{"formula": "diffusion of Cu within the plane of the Σ3 (112)/[1-10] symmetric tilt GB of FCC Al", "xc": "r2SCAN", "remark": "this method missed its lab check; may depend on the cell's width", "migration barrier of the pair of substitutional Cu and a vacancy on Al sites (along [1-10]) [eV]": 0.86}